First-principles data

Compound	Symmetry	System	Functional	Remark	Result
bare (110)-oriented molybdenum surface	-	C atom (bonded to 3 H and N; C-N 1.45 Å) of intact adsorbed Mo(NMe2)4, adsorbed at an areal density of 0.89/nm²	RPBE ΔSCF on r2SCAN+rVV10 geometries	not checked against measurements; partly dissociated, with a bond stretched by over 18%; the hole is probably overscreened in this small cell; a charge-transfer final state, so the main line may lie higher	core-level C 1s binding-energy shift (relative to C bonded to 3 H and N in gaseous Mo(NMe2)4, after adding the adsorbate-free surface's work function) 0.29 eV
clean monoclinic ZrO2(-111) surface	-	C atom (in C3H9OSi; bonded to 3 H and Si; one of 3 alike) of reacted SiMe3(OH) (split into C3H9OSi (on Zr) and H (on O)), adsorbed at an areal density of 0.75/nm²	PBEsol ΔSCF on r2SCAN+rVV10 geometries	not checked against measurements; other products may be lower	core-level C 1s binding-energy shift (relative to C bonded to 3 H and Si in gaseous SiMe3(OH)) -0.69 eV
(101) surface of α-cristobalite SiO2 with a single-silanol density of 4.9 nm⁻²	-	C atom (in C4H10AlO3; bonded to 3 H and C; one of 2 alike) of the adsorbed product of the step O-AlEt2* + O3 → O-AlEt(OOOEt)* (earlier: AlEt3 monomer binds at O-H and loses Et as C2H6), adsorbed at an areal density of 0.61/nm²	PBEsol ΔSCF on r2SCAN+rVV10 geometries	not checked against measurements; the product may have lower forms	core-level C 1s binding-energy shift (relative to C bonded to 3 H and C in gaseous AlEt3) -0.45 eV
Si0.5Ge0.5(100)-p(2×2) (clean, asymmetric-dimer model)	-	C atom (bonded to 3 H and C) of intact adsorbed EtSH, adsorbed at an areal density of 0.82/nm²	HSE06 ΔSCF on r2SCAN+rVV10 geometries	not checked against measurements; one random arrangement of the alloy	core-level C 1s binding-energy shift (relative to C bonded to 3 H and C in gaseous EtSH) -0.50 eV
bare (111)-oriented rhodium surface	-	C atom (in C8H13Pt; bonded to 3 C and Pt) of the adsorbed product of the step Pt(MeCp)Me3 → Pt(MeCp)Me2* + Me*, adsorbed at an areal density of 1.01/nm²	PBEsol ΔSCF on r2SCAN+rVV10 geometries	not checked against measurements; the product may have lower forms; a charge-transfer final state, so the main line may lie higher	core-level C 1s binding-energy shift (relative to C bonded to 3 C and Pt in gaseous Pt(MeCp)Me3, after adding the adsorbate-free surface's work function) -1.30 eV
pristine CoSi2(111) terminated by a complete Si–Co–Si triple layer	-	C atom (bonded to H and 2 C, and to Co of the surface; one of 2 alike) of intact adsorbed CpH, adsorbed at an areal density of 0.91/nm²	RPBE ΔSCF on r2SCAN+rVV10 geometries	not checked against measurements	core-level C 1s binding-energy shift (relative to C bonded to H and 2 C in gaseous CpH, C-C 1.35 to 1.46 Å, after adding the adsorbate-free surface's work function) -1.18 eV
hydroxylated wurtzite ZnO(0001) surface with 5.6 OH per nm² in bridge sites	-	C atom (in C7H19N2Sn; bonded to 3 H and C; one of 2 alike) of the adsorbed product of the step O-H* + Sn(iPr)(NMe2)3 → O-Sn(iPr)(NMe2)2* + HNMe2, adsorbed at an areal density of 0.92/nm²	r2SCAN ΔSCF on r2SCAN+rVV10 geometries	not checked against measurements; the slab has an unscreened polarization field; the product may have lower forms	core-level C 1s binding-energy shift (relative to C bonded to 3 H and C in gaseous Sn(iPr)(NMe2)3) -1.53 eV; initial-state part of the C 1s shift (relative to C bonded to 3 H and C in gaseous Sn(iPr)(NMe2)3) -0.65 eV; final-state (screening) part of the C 1s shift (relative to C bonded to 3 H and C in gaseous Sn(iPr)(NMe2)3) -0.88 eV
bare AlN (10-10) substrate	-	C atom (in C2H6N; bonded to 3 H and N; C-N 1.45 Å) of reacted ZrCp(NMe2)3 (split into C9H17N2Zr (on Al and N) and C2H6N (on Al)), adsorbed at an areal density of 0.59/nm²	r2SCAN ΔSCF on r2SCAN+rVV10 geometries	not checked against measurements; other products may be lower	core-level C 1s binding-energy shift (relative to C bonded to 3 H and N in gaseous ZrCp(NMe2)3) -0.83 eV; initial-state part of the C 1s shift (relative to C bonded to 3 H and N in gaseous ZrCp(NMe2)3) 0.17 eV; final-state (screening) part of the C 1s shift (relative to C bonded to 3 H and N in gaseous ZrCp(NMe2)3) -1.00 eV
hydroxylated monoclinic HfO2(-111) surface (2.3 terminal OH/nm², 2.3 bridging OH/nm²)	-	C atom (in C10H24N3W; bonded to 3 H and N; one of 2 alike) of the adsorbed product of the step O-H* + W(NtBu)2(NMe2)2 → O-W(NtBu)2(NMe2)* + HNMe2, adsorbed at an areal density of 0.76/nm²	r2SCAN ΔSCF on r2SCAN+rVV10 geometries	not checked against measurements; the product may have lower forms	core-level C 1s binding-energy shift (relative to C bonded to 3 H and N in gaseous W(NtBu)2(NMe2)2) -0.87 eV; initial-state part of the C 1s shift (relative to C bonded to 3 H and N in gaseous W(NtBu)2(NMe2)2) 0.28 eV; final-state (screening) part of the C 1s shift (relative to C bonded to 3 H and N in gaseous W(NtBu)2(NMe2)2) -1.15 eV
amorphous Al2O3 with 7.2 OH per nm²	-	C atom (in a molecule with no bond to the surface; bonded to 2 H, C and Ru; one of 2 alike) of intact adsorbed (2,4-dimethylpentadienyl)(ethylcyclopentadienyl)ruthenium, coverage 0.90 per nm²	HSE06 ΔSCF on r2SCAN+rVV10 geometries	not checked against measurements; one small patch, and a learned potential made the glass; the surface is metastable, as it has a lower form	core-level C 1s binding-energy shift (relative to C bonded to 2 H, C and Ru in gaseous Ru(EtCp)(dmpd)) -0.23 eV
GaAs	-	complex of Li in an interstitial position and a C-for-As substitution, charge 0, atom: C with 4 Ga at 2.08 to 2.10 Å and 1 Li at 2.21 Å, part of the defect	r2SCAN ΔSCF	such values missed their lab check; one k-point can split like atoms by about 0.3 eV	core-level C 1s binding-energy shift (relative to C on As's site at charge -1) 0.48 eV; initial-state part of the C 1s shift (relative to C on As's site at charge -1) 0.52 eV; final-state (screening) part of the C 1s shift (relative to C on As's site at charge -1) -0.04 eV
bare θ-TaN(0001), ending in Ta	-	C atom (in C2H5; bonded to 2 H and C, and to 3 Ta of the surface) of reacted EtSH (split into C2H5 (on Ta), S (on Ta) and H (on Ta)), adsorbed at an areal density of 1.12/nm²	r2SCAN ΔSCF on r2SCAN+rVV10 geometries	not checked against measurements; the surface is metastable, as it has a lower form; other products may be lower	core-level C 1s binding-energy shift (relative to C bonded to 2 H, C and S in gaseous EtSH, after adding the adsorbate-free surface's work function) -1.71 eV; initial-state part of the C 1s shift (relative to C bonded to 2 H, C and S in gaseous EtSH, after adding the adsorbate-free surface's work function) 1.59 eV; final-state (screening) part of the C 1s shift (relative to C bonded to 2 H, C and S in gaseous EtSH, after adding the adsorbate-free surface's work function) -3.30 eV
clean (010)-oriented NiSi surface (Pnma convention, b shorter than a and c)	-	C atom (bonded to 3 H and N; one of 4 alike) of intact adsorbed W(NtBu)2(NMe2)2, adsorbed at an areal density of 0.44/nm²	RPBE ΔSCF on r2SCAN+rVV10 geometries	not checked against measurements; the thin slab distorts; the surface is metastable, as it has a lower form; partly dissociated, with a bond stretched by over 18%	core-level C 1s binding-energy shift (relative to C bonded to 3 H and N in gaseous W(NtBu)2(NMe2)2, after adding the adsorbate-free surface's work function) -0.77 eV
clean (0001) surface of β-Si3N4	-	C atom (in C3H9Si; bonded to 3 H and Si; C-Si 1.87 Å) of the adsorbed product of the step SiMe3(NMe2) → SiMe3* + NMe2*, adsorbed at an areal density of 0.67/nm²	HSE06 ΔSCF on r2SCAN+rVV10 geometries	not checked against measurements; the surface is metastable, as it has a lower form; the product may have lower forms	core-level C 1s binding-energy shift (relative to C bonded to 3 H and Si in gaseous SiMe3(NMe2)) 0.09 eV
bare GaN (10-10) substrate	-	C atom (bonded to H and 2 C; C-C 1.38 to 1.43 Å) of intact adsorbed Pt(MeCp)Me3, adsorbed at an areal density of 1.01/nm²	PBEsol ΔSCF on r2SCAN+rVV10 geometries	not checked against measurements; partly dissociated, with a bond stretched by over 18%; at best metastable, as a reacted form is lower	core-level C 1s binding-energy shift (relative to C bonded to H, 2 C and Pt in gaseous Pt(MeCp)Me3, 1.41, 1.43 and 2.33 Å from its heavy neighbours) -1.12 eV
bare (111)-oriented palladium surface	-	C atom (bonded to 3 F and C; one of 2 alike) of intact adsorbed hexafluoroacetylacetone (enol), adsorbed at an areal density of 0.95/nm²	PBEsol ΔSCF on r2SCAN+rVV10 geometries	not checked against measurements	core-level C 1s binding-energy shift (relative to C bonded to 3 F and C in gaseous Hhfac, a mean over 2 such atoms, after adding the adsorbate-free surface's work function) -2.40 eV
clean (010) surface of β-Ga2O3	-	C atom (in C4H12N2Si; bonded to 3 H and N; C-N 1.50 Å) of reacted SiH(NMe2)3 (split into C4H12N2Si (on Ga and O), H (on Ga) and C2H6N (on Ga)), adsorbed at an areal density of 0.73/nm²	HSE06 ΔSCF on r2SCAN+rVV10 geometries	not checked against measurements; the surface is metastable, as it has a lower form; other products may be lower	core-level C 1s binding-energy shift (relative to C bonded to 3 H and N in gaseous SiH(NMe2)3) 0.71 eV
Ir(111), with a quarter layer of O in fcc hollows (2×2)	-	C atom (bonded to 3 H and C) of intact adsorbed (1,5-cyclooctadiene)(ethylcyclopentadienyl)iridium, coverage 0.98 per nm²	PBEsol ΔSCF on r2SCAN+rVV10 geometries	not checked against measurements; the hole is probably overscreened in this small cell	core-level C 1s binding-energy shift (relative to C bonded to 3 H and C in gaseous Ir(EtCp)(cod), after adding the adsorbate-free surface's work function) 0.26 eV
Ru(0001) with one hcp-bound O atom per four top-layer Ru atoms (2×2 periodicity)	-	C atom (in C8H20N2Si; bonded to 3 C and N; C-C 1.52 to 1.53 Å, C-N 1.52 Å) of reacted SiH2(NHtBu)2 (split into C8H20N2Si (on O and Ru) and 2 × H (on Ru)), adsorbed at an areal density of 0.57/nm²	PBEsol ΔSCF on r2SCAN+rVV10 geometries	not checked against measurements; other products may be lower	core-level C 1s binding-energy shift (relative to C bonded to N and 3 C in gaseous SiH2(NHtBu)2, after adding the adsorbate-free surface's work function) -0.25 eV
C	Fd-3m	Be on C's site next to Si on C's site, charge 0, atom: C with 3 C at 1.52 to 1.54 Å and 1 Si at 1.80 Å, 1.8 Å from the defect	HSE06 ΔSCF on r2SCAN geometries	such values missed their lab check; one k-point can split like atoms by about 0.3 eV	core-level C 1s binding-energy shift (relative to the perfect crystal) -1.39 eV
bare (0001)-oriented cobalt surface	-	C atom (bonded to 2 H, C and S) of intact adsorbed BuSH, adsorbed at an areal density of 1.19/nm²	PBEsol ΔSCF on r2SCAN+rVV10 geometries	not checked against measurements; at best metastable, as a reacted form is lower	core-level C 1s binding-energy shift (relative to C bonded to 2 H, C and S in gaseous BuSH, after adding the adsorbate-free surface's work function) -1.21 eV
bare (110)-oriented tungsten surface	-	C atom (in C4H9S; bonded to 2 H and 2 C; one of 2 alike) of reacted BuSH (split into C4H9S (on W) and H (on W)), adsorbed at an areal density of 0.88/nm²	RPBE ΔSCF on r2SCAN+rVV10 geometries	not checked against measurements; other products may be lower	core-level C 1s binding-energy shift (relative to C bonded to 2 H and 2 C in gaseous BuSH, the higher in binding energy of 2 such, after adding the adsorbate-free surface's work function) -1.12 eV
SiO2/4H-SiC(1-100) interface	-	C atom (bonded to 4 Si at 1.85 to 2.14 Å; 3.0 Å from the defect's centre; 3.8 Å into the 4H-SiC from the interface) at a C vacancy (charge -2; 5.6 Å into the 4H-SiC from the interface) in a stack	PBEsol ΔSCF on HSE06 geometries	atoms' shifts narrowly missed their lab check; one small model of the interface	core-level C 1s binding-energy shift (relative to the same atom without the defect) -1.33 eV; initial-state part of the C 1s shift (relative to the same atom without the defect) -1.13 eV; final-state (screening) part of the C 1s shift (relative to the same atom without the defect) -0.20 eV
bare MgO (100) substrate	-	C atom (bonded to 3 H and N; one of 4 alike) of intact adsorbed SiMe2(NMe2)2, adsorbed at an areal density of 0.71/nm²	PBEsol ΔSCF on r2SCAN+rVV10 geometries	not checked against measurements	core-level C 1s binding-energy shift (relative to C bonded to 3 H and N in gaseous SiMe2(NMe2)2) -0.42 eV